Calculated properties

formula  system  theory  remark  ΔE$_{elec}$(sextet − quartet) [eV]
gaseous Fe(C4H6)⁻  quartet, anion of: (butadiene)iron  B2GP-PLYP-D3(BJ)//ωB97X-D3(BJ)  a ground state's spin is unsure  -0.07